DFT results

Calculations on an O atom (bonded to 3 Ga; 2.59 Å from the defect) at an O vacancy holding two H (charge +2; as one H on metal and a hydroxyl; the missing O was bonded to 1 In, 1 Ga and 1 Zn; nearest metals Zn at 1.9 Å, In at 2.1 Å, Ga at 2.7 Å, Zn at 3.4 Å and Zn at 3.4 Å) in low-density a-InGaZnO$_{4}$ (ρ = 5.53 g/cm³) with HSE06 on r²SCAN geometries (remark: such values missed their lab check; a learned potential made the glass) yield a ¹⁷O quadrupolar coupling constant C_Q of -3.57 MHz.